{"formula": "In3Ga2F9", "sg": "R-3c", "xc": "r2SCAN shifted to the HSE06 gap", "lowest photon energy with direct absorption coefficient α_dir ≥ 1 μm⁻¹ [eV]": 4.44, "calculated energy difference ΔE (absorption onset minus band gap) [eV]": 0.21, "lowest photon energy with direct absorption coefficient α_dir ≥ 10 μm⁻¹ [eV]": 4.62, "direct-transition absorption coefficient α(589 nm) [per μm]": 0.00, "η_max of an ideal 0.5 μm thick solar cell (direct transitions only) [%]": 0.0}
{"formula": "AgMgF3", "sg": "No. 62", "xc": "HSE", "calculated minimum vertical gap between the valence and conduction bands [eV]": 4.26, "calculated band-gap energy (incl. SOC) [eV]": 4.11, "calculated lowest direct bandgap including spin-orbit interaction [eV]": 4.11}